Task: estimate the PBEsol+DMFT result for a Zn dopant on a Ni site in tetragonal SrVNiAs2 in No. 119 (1 of 5 replaced).
Answer: maximum dynamically screened moment of a d shell in the paramagnetic state 1.217 μB and largest instantaneous d-shell magnetic moment 2.234 μB

Task: estimate the PBEsol+DMFT result for an O dopant on a N site (site 1 of 7) in rhombohedral Hf3Ti4N7 in No. 160 (14.3% O doping).
Answer: maximum dynamically screened moment of a d shell in the paramagnetic state 0.212 μB and largest instantaneous d-shell magnetic moment 1.494 μB

Task: estimate the PBEsol+DMFT result for tetragonal Zr3Mn2Au in No. 123.
Answer: maximum dynamically screened moment of a d shell in the paramagnetic state 0.402 μB, largest instantaneous d-shell magnetic moment 1.896 μB and QP mass enhancement 1.308

Task: estimate the PBEsol+DMFT result for a Mn dopant on a Mo site (site 1 of 2) in rhombohedral Mo2GaC in No. 160 (12.5% Mn doping).
Answer: maximum dynamically screened moment of a d shell in the paramagnetic state 2.304 μB and largest instantaneous d-shell magnetic moment 2.797 μB

Task: estimate the PBEsol+DMFT result for trigonal Co2AgAl (11-20) in No. 156 (4.0 Å thick).
Answer: maximum dynamically screened moment of a d shell in the paramagnetic state 1.702 μB and largest instantaneous d-shell magnetic moment 1.901 μB

Q: What does PBEsol+DMFT give for VSnS2Se2 in Pm?
A: The maximum dynamically screened moment of a d shell in the paramagnetic state is 0.910 μB and the largest instantaneous d-shell magnetic moment is 1.978 μB.

Q: What does PBEsol+DMFT give for Ta5VC3 in P3m1?
A: The maximum dynamically screened moment of a d shell in the paramagnetic state is 0.155 μB and the largest instantaneous d-shell magnetic moment is 1.780 μB.

Task: estimate the PBEsol+DMFT result for the (110) surface of Co2CuAl2 in I4/mmm (6.0 Å film).
Answer: maximum dynamically screened moment of a d shell in the paramagnetic state 0.757 μB, largest instantaneous d-shell magnetic moment 1.532 μB and QP mass enhancement 2.131

Q: What does PBEsol+DMFT give for a Fe dopant on an Al site in hexagonal Nb4AlC3 in No. 194 (25% Fe doping)?
A: The maximum dynamically screened moment of a d shell in the paramagnetic state is 2.077 μB and the largest instantaneous d-shell magnetic moment is 2.534 μB.

Task: estimate the PBEsol+DMFT result for a Fe dopant on a Ru site in tetragonal Ru2CoNi2Al5 in No. 123 (1 of 8 replaced).
Answer: maximum dynamically screened moment of a d shell in the paramagnetic state 1.374 μB and largest instantaneous d-shell magnetic moment 2.007 μB

Q: What does PBEsol+DMFT give for tetragonal Tl2MnSiSe4 in No. 121 (remark: not the ground state)?
A: The maximum dynamically screened moment of a d shell in the paramagnetic state is 4.809 μB and the largest instantaneous d-shell magnetic moment is 4.829 μB.

Task: estimate the PBEsol+DMFT result for a Cr dopant on an Al site in MoSi2-type Au2Al in No. 139 (1 of 9 replaced).
Answer: maximum dynamically screened moment of a d shell in the paramagnetic state 4.041 μB and largest instantaneous d-shell magnetic moment 4.163 μB

Task: estimate the PBEsol+DMFT result for dugganite-type Pb3Mn3P2TeO14 (remark: not the ground state).
Answer: maximum dynamically screened moment of a d shell in the paramagnetic state 4.840 μB and largest instantaneous d-shell magnetic moment 4.856 μB

Task: estimate the PBEsol+DMFT result for Cl substituting for S (site 1 of 4) in CsCr5S8 in C2/m (12.5% Cl) (remark: not the ground state).
Answer: maximum dynamically screened moment of a d shell in the paramagnetic state 3.818 μB and largest instantaneous d-shell magnetic moment 3.952 μB

Q: What does PBEsol+DMFT give for monoclinic Ag2MnCr2S6 (010) in No. 12 (10.2 Å thick)?
A: The maximum dynamically screened moment of a d shell in the paramagnetic state is 3.274 μB and the largest instantaneous d-shell magnetic moment is 3.486 μB.

Task: estimate the PBEsol+DMFT result for trigonal V2Ru (10-10) in No. 164 (10.7 Å thick).
Answer: maximum dynamically screened moment of a d shell in the paramagnetic state 0.492 μB, largest instantaneous d-shell magnetic moment 1.998 μB and QP mass enhancement 1.335